| formula | symmetry | method | volume [Å³ per atom] |
|---|---|---|---|
| Mg2Rh3Sb2 | No. 160 | r²SCAN | 17.3 |